CeCmO4 (I41/amd) by DFT-r2SCAN -> shear modulus of elasticity 68 GPa, tensile modulus 182 GPa
LaRh3Ga2 (P6/mmm) by DFT-r2SCAN -> shear modulus of elasticity 76 GPa, tensile modulus 196 GPa
Ti2TaN3 (P63/mmc) by DFT-r2SCAN -> shear modulus of elasticity 212 GPa, tensile modulus 520 GPa
BaBiCuSe3 (Pnma) by DFT-r2SCAN -> shear modulus of elasticity 23 GPa, tensile modulus 58 GPa
MnAg2 (P4/nmm) by DFT-r2SCAN -> shear modulus of elasticity 39 GPa, tensile modulus 103 GPa
Nd2BeBO2 (Immm) by DFT-r2SCAN -> shear modulus of elasticity 60 GPa, tensile modulus 154 GPa
Pt13As2S24 (C2/m) by DFT-r2SCAN -> shear modulus of elasticity 27 GPa, tensile modulus 69 GPa
K2Se3 (Cmce) by DFT-r2SCAN -> shear modulus of elasticity 19 GPa, tensile modulus 47 GPa
Fe6GeTe6S2 (C222) by DFT-r2SCAN -> shear modulus of elasticity 13 GPa, tensile modulus 32 GPa
ZnBeSi2N4 (Pc) by DFT-r2SCAN -> shear modulus of elasticity 150 GPa, tensile modulus 368 GPa
Pd4SbAs3 (P-6m2) by DFT-PBEsol -> shear modulus of elasticity 25 GPa, tensile modulus 70 GPa
Mg2FeF6 (P42/mnm) by r²SCAN+U -> shear modulus of elasticity 46 GPa, tensile modulus 120 GPa
rock salt TlBr by DFT-r2SCAN -> shear modulus of elasticity 6 GPa, tensile modulus 18 GPa [lab value: TlBr (Pm-3m): shear modulus = 8.9 GPa, Young's modulus = 23 GPa]
CoIrSb6 (Pmmn) by DFT-r2SCAN -> shear modulus of elasticity 66 GPa, tensile modulus 162 GPa
Sr21La6O26 (P1) by DFT-r2SCAN -> shear modulus of elasticity 58 GPa, tensile modulus 144 GPa
Sc2PtAuSiSb (R3m) by DFT-r2SCAN -> shear modulus of elasticity 54 GPa, tensile modulus 141 GPa
LaTe (P-6m2) by DFT-PBEsol -> shear modulus of elasticity 28 GPa, tensile modulus 72 GPa
In3S2 (C2/m) by DFT-r2SCAN -> shear modulus of elasticity 11 GPa, tensile modulus 27 GPa
Zn4GaAl (P-3m1) by DFT-r2SCAN -> shear modulus of elasticity 29.6 GPa, tensile modulus 79.6 GPa
TiP2O7 (Pc) by r²SCAN+rVV10 -> shear modulus of elasticity 35 GPa, tensile modulus 89 GPa
La3RhO7 (Cmcm) by DFT-r2SCAN -> shear modulus of elasticity 55 GPa, tensile modulus 143 GPa
BiCuTe (Pnma) by r²SCAN+rVV10 -> shear modulus of elasticity 16 GPa, tensile modulus 44 GPa
LaAlTeO6 (P-6c2) by DFT-r2SCAN -> shear modulus of elasticity 59 GPa, tensile modulus 157 GPa
Hf4Ni4GaGe2Sb (I-42m) by DFT-r2SCAN -> shear modulus of elasticity 90 GPa, tensile modulus 224 GPa
Mg2SiSe4 (I-4) by r²SCAN+rVV10 -> shear modulus of elasticity 19 GPa, tensile modulus 48 GPa
Zn2P2Se6 (R-3) by r²SCAN+rVV10 -> shear modulus of elasticity 18 GPa, tensile modulus 46 GPa
CdZnSi2As4 (I-4) by DFT-r2SCAN -> shear modulus of elasticity 41 GPa, tensile modulus 103 GPa
Pd2Cu3 (C2/m) by DFT-r2SCAN -> shear modulus of elasticity 49 GPa, tensile modulus 134 GPa
ZnBeFe2Si2O8 (R3) by r²SCAN+U -> shear modulus of elasticity 41 GPa, tensile modulus 112 GPa
KAgTa2Si4O14 (P21) by DFT-r2SCAN -> shear modulus of elasticity 56 GPa, tensile modulus 140 GPa
Mn4Al3Si5 (P2) by DFT-r2SCAN -> shear modulus of elasticity 95 GPa, tensile modulus 229 GPa
LiZr2ON2 (I4/mmm) by DFT-r2SCAN -> shear modulus of elasticity 148 GPa, tensile modulus 363 GPa